{"compound": "PdTe2", "system": "sheet, +2% biaxial strain in its plane", "method": "LDA+SOC", "electron affinity χ [eV]": 4.4}
{"compound": "TiSnF8", "system": "sheet, +1% biaxial strain in its plane", "method": "LAK", "electron affinity χ [eV]": 6.8}